Simulation summary

Q: What does r²SCAN give for an In atom (bonded to 5 O; to 6 O without the defect; 3.69 Å from the defect) at interstitial H (charge -1; as H on metal; nearest metals Zn at 1.7 Å, Ga at 1.8 Å, Zn at 2.2 Å, Ga at 2.9 Å and Ga at 3.1 Å) in amorphous InGaZnO4 of low density (5.53 g/cm³) (remark: such values missed their lab check, which had only other elements; a learned potential made the glass; usually not the lowest form at this charge)?
A: The quadrupole coupling C_Q of ¹¹⁵In is -167 MHz and the field-gradient asymmetry η is 0.79.